## intermetallic Ti$_5$Ta (space group P6/mmm)
PBEsol results
ΔE$_f$: 0.04 eV atom⁻¹

## La6Pd7Se3 (space group P4/mmm)
r2SCAN results
ΔE$_f$: -1.36 eV atom⁻¹

## W$_4$O$_3$TeF$_{16}$ (space group P1)
r2SCAN results
ΔE$_f$: -2.63 eV atom⁻¹

## Ni$_6$AuGe$_2$ (nickel gold germanide) (space group P-3m1)
r2SCAN results
ΔE$_f$: -0.15 eV atom⁻¹

## tetragonal lanthanum chromate(V) (space group I4_1/a)
r2SCAN+U results
ΔE$_f$: -2.77 eV atom⁻¹

## RbTi10Nb5Tl2PbSn4 (space group C2/m)
r2SCAN results
ΔE$_f$: -0.25 eV atom⁻¹

## ordered Mg$_{0.25}$Cd$_{0.75}$S (space group Pmn2$_1$)
r2SCAN+rVV10 results
ΔE$_f$: -1.01 eV atom⁻¹

## CsSc$_3$Te$_5$ (cesium scandium telluride) (space group P2$_1$/m)
r2SCAN+rVV10 results
ΔE$_f$: -1.49 eV atom⁻¹